Simulation summary

With PET-OMat-S (machine-learned potential), we obtain for Rb2HgSiSe4 [I-42m] a second-order elastic constant C44 of 3.06 GPa, a polycrystalline Poisson's ratio ν (Hill average) of 0.336, an aggregate compressional wave velocity VP of 2.400 km s⁻¹, a polycrystalline transverse sound velocity of 1.193 km s⁻¹ and a Debye temperature derived from elastic moduli of 126.5 K.
With DFT-PBEsol, we obtain for AsB5P3Sb [R3m] a second-order elastic constant C44 of 117.6 GPa, a polycrystalline Poisson's ratio ν (Hill average) of 0.155, a HV (empirical estimate) of 19.71 GPa, an aggregate compressional wave velocity VP of 8.581 km s⁻¹, a polycrystalline transverse sound velocity of 5.484 km s⁻¹ and a Debye temperature derived from elastic moduli of 760.1 K.
Calculations on Pd2SbSiSr [I4mm] with SevenNet-0 (machine-learned potential) yield a second-order elastic constant C44 of 11.33 GPa, a polycrystalline Poisson's ratio ν (Hill average) of 0.408, an aggregate compressional wave velocity VP of 3.848 km s⁻¹, a polycrystalline transverse sound velocity of 1.516 km s⁻¹ and a Debye temperature derived from elastic moduli of 184.1 K.
With MACE-MPA-0+D3(BJ) (machine-learned potential), we obtain for BeHg6S2Se5 [R3m] a second-order elastic constant C44 of 9.93 GPa, a polycrystalline Poisson's ratio ν (Hill average) of 0.397, an aggregate compressional wave velocity VP of 3.009 km s⁻¹, a polycrystalline transverse sound velocity of 1.244 km s⁻¹ and a Debye temperature derived from elastic moduli of 140.4 K.
With MACE-MPA-0 (machine-learned potential), we obtain for Cu3In2Ni [P-3m1] a second-order elastic constant C44 of 18.64 GPa, a polycrystalline Poisson's ratio ν (Hill average) of 0.417, an aggregate compressional wave velocity VP of 3.972 km s⁻¹, a polycrystalline transverse sound velocity of 1.499 km s⁻¹ and a Debye temperature derived from elastic moduli of 206.2 K.
With MACE-MPA-0 (machine-learned potential), we obtain for BaPbSe2 [P63/mmc] a second-order elastic constant C44 of 26.73 GPa, a polycrystalline Poisson's ratio ν (Hill average) of 0.272, an aggregate compressional wave velocity VP of 3.350 km s⁻¹, a polycrystalline transverse sound velocity of 1.876 km s⁻¹ and a Debye temperature derived from elastic moduli of 192.6 K.
Calculations on GeZn2 [Fm-3m] with DFT-PBEsol yield a second-order elastic constant C44 of 19.90 GPa, a polycrystalline Poisson's ratio ν (Hill average) of 0.403, an aggregate compressional wave velocity VP of 3.778 km s⁻¹, a polycrystalline transverse sound velocity of 1.524 km s⁻¹ and a Debye temperature derived from elastic moduli of 198.0 K.
With DFT-PBEsol, we obtain for Ag2BiCl6K [R-3] a second-order elastic constant C44 of 4.79 GPa, a maximum zone-centre vibrational frequency of the computational cell of 243.2 cm-1, a polycrystalline Poisson's ratio ν (Hill average) of 0.335, an aggregate compressional wave velocity VP of 2.437 km s⁻¹, a polycrystalline transverse sound velocity of 1.213 km s⁻¹ and a Debye temperature derived from elastic moduli of 130.3 K.
With EAM (force field), we obtain for Al5CuTi [P4/mmm] (remark: doubtful: it relaxed to a cell whose proportions differ from the given one's by over 8%) a second-order elastic constant C44 of 21.53 GPa, a polycrystalline Poisson's ratio ν (Hill average) of 0.387, an aggregate compressional wave velocity VP of 5.459 km s⁻¹, a polycrystalline transverse sound velocity of 2.344 km s⁻¹ and a Debye temperature derived from elastic moduli of 304.2 K.
Calculations on Mg3Hg5S6Se2 [P3m1] with PET-OMat-S (machine-learned potential) yield a second-order elastic constant C44 of 14.42 GPa, a polycrystalline Poisson's ratio ν (Hill average) of 0.347, an aggregate compressional wave velocity VP of 3.546 km s⁻¹, a polycrystalline transverse sound velocity of 1.714 km s⁻¹ and a Debye temperature derived from elastic moduli of 192.5 K.
Calculations on CuMoTi [P4/nmm] with EAM (force field) yield a second-order elastic constant C44 of 82.61 GPa, a polycrystalline Poisson's ratio ν (Hill average) of 0.294, an aggregate compressional wave velocity VP of 5.512 km s⁻¹, a polycrystalline transverse sound velocity of 2.975 km s⁻¹ and a Debye temperature derived from elastic moduli of 399.4 K.
With SevenNet-l3i5 (machine-learned potential), we obtain for Cu2Gd2GeSn [P-6m2] a second-order elastic constant C44 of 40.50 GPa, a polycrystalline Poisson's ratio ν (Hill average) of 0.307, an aggregate compressional wave velocity VP of 3.809 km s⁻¹, a polycrystalline transverse sound velocity of 2.010 km s⁻¹ and a Debye temperature derived from elastic moduli of 241.7 K.
Calculations on BaCu2Ge2La [P4mm] with PET-OMAD-S (machine-learned potential) yield a second-order elastic constant C44 of 10.99 GPa, a polycrystalline Poisson's ratio ν (Hill average) of 0.267, an aggregate compressional wave velocity VP of 3.245 km s⁻¹, a polycrystalline transverse sound velocity of 1.830 km s⁻¹ and a Debye temperature derived from elastic moduli of 212.7 K.
With Stillinger-Weber (force field), we obtain for Cd3HgS2Te2 [P3m1] a second-order elastic constant C44 of 23.14 GPa, a polycrystalline Poisson's ratio ν (Hill average) of 0.290, an aggregate compressional wave velocity VP of 3.612 km s⁻¹, a polycrystalline transverse sound velocity of 1.963 km s⁻¹ and a Debye temperature derived from elastic moduli of 212.1 K.
With DFT (LDA), we obtain for AgLaO [P4/nmm] a second-order elastic constant C44 of 12.86 GPa, a polycrystalline Poisson's ratio ν (Hill average) of 0.349, an aggregate compressional wave velocity VP of 3.821 km s⁻¹, a polycrystalline transverse sound velocity of 1.841 km s⁻¹ and a Debye temperature derived from elastic moduli of 227.6 K.
Calculations on CdCsLiS2 [P3m1] with PET-MAD-S 1.6 (machine-learned potential) yield a second-order elastic constant C44 of 21.41 GPa, a polycrystalline Poisson's ratio ν (Hill average) of 0.262, an aggregate compressional wave velocity VP of 3.891 km s⁻¹, a polycrystalline transverse sound velocity of 2.210 km s⁻¹ and a Debye temperature derived from elastic moduli of 246.5 K.